Calculated properties

[WC] germanium oxide (GeO2), (001) surface slab, with a thickness of about 7 Å: ionization energy = 7.02 eV
[DFT (PBE)] O4 Si1 Sn1(010) surface (Cmmm, No. 65), 9.8 Å thick film: E_surf = 1.15 J/m²
[SevenNet-l3i5 (machine-learned potential)] Ba2 Hf1 O4(001) surface (I4/mmm, No. 139), 6.8 Å thick film: E_surf = 0.49 J/m²
[DFT (PBEsol)] WC-type tantalum monoarsenide, neutral nitrogen in an interstitial position (N_i), 36-atom supercell, As-rich conditions: E_f = 0.34 eV
[MACE-MPA-0+D3(BJ) (machine-learned potential)] InGaS3 (R3c): mean atomic volume = 20.0 Å³ per atom
[DFT (PBE)] titanium monosilicide (TiSi) (Cmmm, No. 65): average DOS within approximately ±0.4 eV of the Fermi level = 0.582 states/eV per atom
[DFT (PBE)] Hf1 Se6 Zr2 (R-3, No. 148): m_e* = 0.46 m0
[PET-OMAD-S (machine-learned potential)] hcp Fe (P63/mmc), (10-11) surface, 7.5 Å film: E_surf = 3.16 J/m² [measured: Fe (δ, Im-3m): mean surface energy = 2.22 J/m² (high temperature, printed temperature unit doubtful)]
[revPBE+D3(BJ)] Br1 I1 Mg1, iodine-site sulfur (SI) in a sheet, site fraction 1/12 (remark: doubtful): work function = 5.94 eV
[DFT (PBE)] SnBiSbSe4, sheet (remark: doubtful): ionization energy = 5.64 eV
[PET-OMat-S (machine-learned potential)] Li2Fe2PAs (P4mm): mean atomic volume = 14.0 Å³ per atom
[DFT-LDA] Ge1 Ni2 Si1(010) surface (Pmc21, No. 26), 17.2 Å thick film: work function = 4.45 eV
[DFT-LDA] Al1 Co2 Ti1 (P4/mmm, No. 123), aluminum-site iron (FeAl), 25% Fe doping (remark: doubtful): average DOS within approximately ±0.4 eV of the Fermi level = 0.855 states/eV per atom, spin polarization near the Fermi level = -11.95 %
[PET-MAD-S 1.6 (machine-learned potential)] Au1 In1 Pd1 Sn1 (P3m1, No. 156): incompressibility = 89 GPa
[HSE06 hybrid DFT] Sc2O2S (P63/mmc), neutral Sc vacancy, 30-atom cell (remark: doubtful: the moment doesn't fit the electron count, so bands are partly filled on this k-mesh): calculated largest eigenvalue gap in the neighborhood of the Fermi level = 3.116 eV, calculated energy gap between occupied and unoccupied states = 0.000 eV, net spin magnetic moment per cell = 0.771 μ_B, maximum local spin moment = 0.138 μ_B
[DFT (PBEsol)] AlIn2Ga5As8 (Cm) (remark: doubtful: it includes the strain energy of another functional's geometry): energy relative to the composition-weighted average of In3Ga5As8 and Al3Ga5As8 in their Cm forms = 4.734 meV/atom
[PBEsol+D3] nitrate of potash-IV(010) surface, 7.9 Å thick film: conduction band minimum below the vacuum level = 3.53 eV
[DFT (PBEsol)] Mo1 Ta1(100) surface (Cmmm, No. 65), 11.2 Å thick film: average DOS within approximately ±0.2 eV of the Fermi level = 1.166 states/eV per atom
[DFT (PBEsol)] Al1 Ga2 In2 P5 (Cm, No. 8), neutral vacancy on the phosphorus sublattice (VP) (site 5 of 5), 30-atom supercell, elemental reference states: E_f = 3.04 eV
[MACE-MPA-0 (machine-learned potential)] Ge1 Si2 Sn1 (P-4m2, No. 115), neutral germanium on the silicon site (GeSi), 32-atom supercell, elemental reference states: E_f = -0.14 eV
[DFT-LDA] InAlNSb (R3m): unit cell dimension a = 3.826 Å, lattice constant c = 19.55 Å
[rigid-ion Morse (force field)] monoclinic ZrO2 (P21/c), (001) surface, 8.0 Å film: E_surf = 2.51 J/m² [measured: ZrO2 (monoclinic, P21/c): mean surface energy = 1.9 J/m² (surface enthalpy, derived from calorimetric data)]
[AM05] ScAu2In, (110) film, about 7 Å thick, with Li for the outermost Au (remark: doubtful): average DOS within approximately ±0.2 eV of the Fermi level = 0.837 states/eV per atom
[r2SCAN meta-GGA] LaRu2P2 (I4/mmm), (101) surface, 3.8 Å film: average DOS within approximately ±0.2 eV of the Fermi level = 1.135 states/eV per atom
[r2SCAN meta-GGA] Cr1 Mn2 O4 (C2/c, No. 15), oxygen-site chlorine (ClO) (next to 2 Cr and 2 Mn), site fraction 1/16: calculated energy gap between occupied and unoccupied states = 0.166 eV
[DFT (PBEsol)] Ce1 Pd2 Si2 (I4/mmm, No. 139), silicon-site gallium (GaSi), -1.6% biaxial strain in the (001) plane, 1/10 doping: unit cell dimension a = 4.066 Å, lattice constant c = 10.22 Å, mean dopant–neighbour distance over the 5 closest atoms = 2.489 Å, ΔV/V (per-atom volumes) = 0.594 %
[r2SCAN meta-GGA] tetratantalum hafnium pentacarbide (HfTa4C5) (Immm, No. 71), neutral carbon interstitial (C_i), simulation box of 30 atoms: average DOS within approximately ±0.4 eV of the Fermi level = 0.263 states/eV per atom
[PBEsol+D3(BJ)] S1 Se1 Zn2 (P3m1, No. 156) (remark: doubtful: it includes the strain energy of another functional's geometry): E_f = -0.72 eV per atom
[WC] cadmium monoxide (CdO), (110) surface slab, ~9 Å thick, outermost Cd replaced by Ni: maximum local spin moment = 0.803 μ_B
[PBE+D3(BJ)] Ga1 In2 P2 Sb1 (P3m1, No. 156), neutral vacancy on the indium sublattice (VIn) (next to 1 P and 3 Sb), 24-atom supercell, elemental reference states (remark: doubtful: it includes the strain energy of another functional's geometry): E_f = 0.73 eV
[DFT (PBEsol)] Ag1 In1 Na1 Y1, (110) surface slab, ~8 Å thick, outermost In replaced by Cd: average DOS within approximately ±0.2 eV of the Fermi level = 0.803 states/eV per atom
[DFT (PBEsol)] Mg1 Se2 Sr1 (P4/mmm, No. 123): directionally averaged hole effective mass (harmonic mean) = 0.297 m0, shear modulus (VRH average) = 32.13 GPa, modulus of elasticity (Hill average) = 79.87 GPa, C11 = 93.19 GPa, C12 = 41.58 GPa